DFT results

gas-phase dissociation ZrCp → Zr + Cp by PBE0-D3(BJ)//ωB97X-D3(BJ) (remark: not checked against measurements; a ground state's spin is unsure; an atom's spin-orbit lowering may be too small) => bond dissociation energy at 0 K 4.44 eV
the gas-phase dissociation SnMeBr → SnMe + Br by r2SCAN-D4//ωB97X-D3(BJ) (remark: not checked against measurements) => bond dissociation energy at 0 K 3.51 eV
the gas-phase dissociation Ge(NMe2) → Ge + NMe2 by PBE0-D3(BJ)//ωB97X-D3(BJ) (remark: not checked against measurements; an atom's spin-orbit lowering may be too small) => bond dissociation energy at 0 K 3.13 eV
the gas-phase dissociation SbO2(OH) → SbO2 + OH by ωB97M-V//ωB97X-D3(BJ) (remark: not checked against measurements) => bond dissociation energy at 0 K 2.71 eV
reaction Ga(OH2)(g) → Ga(g) + H2O(g) by ωB97M-V//ωB97X-D3(BJ) (remark: not checked against measurements) => bond dissociation energy at 0 K 0.18 eV
gas-phase dissociation NiPr → iPr + N, parent molecule: isopropylnitrene by CCSD(T)//ωB97X-D3(BJ) (remark: not checked against measurements) => bond dissociation energy at 0 K 2.98 eV
the gas-phase dissociation TaCl4(OAc) → TaCl4 + OAc by PBE0-D3(BJ)//ωB97X-D3(BJ) (remark: not checked against measurements) => bond dissociation energy at 0 K 4.13 eV
the gas-phase dissociation Au(CNMe) → Au + CNMe, CNMe: methyl isocyanide by B2GP-PLYP-D3(BJ)//ωB97X-D3(BJ) (remark: not checked against measurements) => bond dissociation energy at 0 K 1.02 eV